Calculated properties

Ge2N2O in Cmc21, neutral Li at an interstitial site, 30-atom cell, μ_i = μ_i(pure element) by vdW-DF-cx (remark: doubtful: it includes the strain energy of another functional's geometry) => formation energy -1.10 eV
manganese(II) pyrovanadate in C2/m, neutral interstitial Mn, 33-atom cell, μ_i = μ_i(pure element) by PBEsol => formation energy 1.70 eV
ScNi2Si2 in I4/mmm, neutral Ni vacancy, 25-atom cell, μ_i = μ_i(pure element) by PBE => formation energy 1.48 eV
HfZn2Ge in P4/mmm, neutral Ge vacancy, 32-atom cell, μ_i = μ_i(pure element) by PBEsol (remark: doubtful) => formation energy 1.13 eV
stannic selenide, neutral Sn vacancy in a sheet, 36-atom cell, Sn-rich growth conditions by SevenNet-l3i5 (machine-learned potential) => formation energy 3.83 eV
Bi2Sb2SeSTe4, neutral Te vacancy (site 4 of 4) in a sheet, 20-atom cell, from the pure elements by RPBE+D3 (remark: doubtful: it includes the strain energy of another functional's geometry) => formation energy 1.37 eV
Zn2SSe in R3m, neutral Zn vacancy (next to 1 S and 3 Se), 28-atom cell, from the pure elements by PBEsol => formation energy 3.28 eV
SnGa4Se7 in Pc, neutral Ga vacancy (site 3 of 4), 24-atom cell, μ_i = μ_i(pure element) by WC (remark: doubtful: it includes the strain energy of another functional's geometry) => formation energy 2.79 eV